Calculated properties

r2SCAN gives a sheet of TiPBr (remark: doubtful) an electron affinity χ of 4.2 eV.

PBE predicts that the (10-10) surface of wurtzite AlAs (space group P63mc) (7.0 Å film) has an electron affinity χ of 3.8 eV. In the lab, AlAs (F-43m) shows an electron affinity of 3.5 eV (300 K).

r2SCAN+D3(BJ) gives a sheet of Sb4SSe2Te3 (space group Cm) (1 layer) (remark: doubtful) an electron affinity χ of 4.4 eV.

PBE predicts that the Mg2PCl (11-20) surface (space group P3m1, no. 156) (5.9 Å thick film) has an electron affinity χ of 3.8 eV.

PBE0@PBE gives the (100) surface of HfZrO4 (space group Pmmn) (7.1 Å film) an electron affinity χ of 1.2 eV.

r2SCAN+D3(BJ) predicts that a nanosheet of AuCuO4F2 (space group C2, no. 5) (number of layers: 1) has an electron affinity χ of 6.1 eV.

optB88-vdW gives a sheet of ZrPtS2Se2 (space group Pm) (1 layer) (remark: doubtful) an electron affinity χ of 5.0 eV.

HSE06 predicts that the ordered Hg0.4Zn0.6S0.8Se0.2 (010) surface (space group Imm2, no. 44) (7.9 Å thick film) has an electron affinity χ of 3.9 eV.

PBEsol gives the (10-11) surface of SnGe2 (space group P-3m1) (10.3 Å film, hydrogen-capped) an electron affinity χ of 4.3 eV.

PBEsol predicts that the NaCl-type strontium monosulfide (001) surface (8.9 Å thick film) has an electron affinity χ of 2.2 eV.

r2SCAN+rVV10 predicts that a nanosheet of GeBi2Te4 (space group R3m, no. 160) (number of layers: 1) (remark: doubtful) has an electron affinity χ of 4.7 eV.

rSCAN gives the (100) surface of Al2PAs (space group Pmn21) (3.9 Å film) an electron affinity χ of 3.8 eV.

r2SCAN gives the KAgBr2 (10-10) surface (space group P-3m1, no. 164) (3.7 Å thick film) an electron affinity χ of 2.7 eV.

PBEsol gives the (11-20) surface of delafossite AgAlO2 (space group R-3m) (5.8 Å film) an electron affinity χ of 3.8 eV.

HSE06@PBE gives the (001) surface of MgTa2O6 (space group P42/mnm) (13.8 Å film) an electron affinity χ of 4.0 eV.

HSE06 predicts that the (010) surface of wolframite-type MgWO4 (space group P2/c) (17.3 Å film) has an electron affinity χ of 3.2 eV.

PBE predicts that the AgAlSSe (010) surface (space group Cc, no. 9) (8.3 Å thick film) has an electron affinity χ of 4.0 eV.

PBE gives the PbSiGe2 (11-20) surface (space group R3m, no. 160) (4.2 Å thick film) an electron affinity χ of 4.3 eV.

r2SCAN+D3(BJ) predicts that a nanosheet of BiSbSeTe2 (space group C2/m, no. 12) (number of layers: 1) has an electron affinity χ of 4.3 eV.

optB88-vdW predicts that a nanosheet of 2H-cadmium diiodide (space group P-3m1, no. 164) (number of layers: 1) has an electron affinity χ of 4.2 eV.

LDA gives a nanosheet of Zr2TiSnN4Cl4 (space group Fmm2, no. 42) (number of layers: 1) an electron affinity χ of 5.5 eV.

PBE0@PBE gives the ordered Ga0.5Al0.5N (110) surface (space group P4/mmm, no. 123) (6.2 Å thick film) an electron affinity χ of 3.1 eV.

PBE+D3(BJ) predicts that a nanosheet of Zn2GeP2Cl2 (space group C2, no. 5) (number of layers: 2) (remark: doubtful) has an electron affinity χ of 3.8 eV.

PBE predicts that the ordered Sb2S1.5Te1.5 (010) surface (space group C2/m, no. 12) (8.2 Å thick film) has an electron affinity χ of 3.9 eV.

vdW-DF-cx gives a nanosheet of ordered InSe0.5S0.5 (remark: doubtful) an electron affinity χ of 4.4 eV.

PBEsol gives the Zn6As3BrCl2 (10-10) surface (space group P31m, no. 157) (12.3 Å thick film) an electron affinity χ of 4.2 eV.

PBE+D3(BJ) gives a nanosheet of SnBeS2 (space group Cm, no. 8) (number of layers: 3) (remark: doubtful) an electron affinity χ of 4.6 eV.

LDA predicts that the ordered In0.5Ga0.5N (11-20) surface (space group P3m1, no. 156) (6.6 Å thick film) has an electron affinity χ of 4.8 eV.

PBE+D3(BJ) gives a sheet of AlIn2GaSe4 (remark: doubtful) an electron affinity χ of 4.4 eV.

PBEsol predicts that the In3NPAs (11-20) surface (space group P3m1, no. 156) (8.0 Å thick film) has an electron affinity χ of 4.5 eV.

r2SCAN+D3(BJ) predicts that a nanosheet of ordered HfSe1.5S1.5 (space group Pm, no. 6) (number of layers: 3) (remark: doubtful) has an electron affinity χ of 5.9 eV.

PBE+D3(BJ) gives a nanosheet of InS (indium(II) sulfide) (space group P63/mmc, no. 194) (number of layers: 4) an electron affinity χ of 4.8 eV.